Q: What does vdW-DF3-opt2 give for substitutional fluorine on the nitrogen site in c-Zr3N4 (site fraction 1/16)?
A: The calculated largest spacing between adjacent energy levels near the Fermi level is 0.924 eV and the calculated energy gap between occupied and unoccupied states is 0.000 eV.
Measurements on undoped Zr3N4 (cubic Th3P4 type, I-43d) find a band gap of 1.6 eV (direct; spectroscopy combined with theory, soft X-ray spectroscopy).

Task: estimate the r²SCAN result for substitutional rhodium on the cobalt site in D019 MoCo3 (site fraction 1/18).
Answer: cell length a 5.078 Å, c-axis length 4.133 Å, ⟨d⟩ from the doped site to its 12 NNs 2.569 Å and change in average atomic volume 1.670 %